At the DFT (r2SCAN) level, Ba4Al3Si (space group Pmm2) (remark: metallic, and in good metals electrons carry most of the heat) shows a bulk over shear modulus of 1.64, a longitudinal sound speed of 3.49 km/s, a transverse sound speed of 2.02 km/s, a mean sound speed of 2.24 km/s, a Debye temperature of 201 K and a minimum lattice thermal conductivity of 0.38 W/(m K).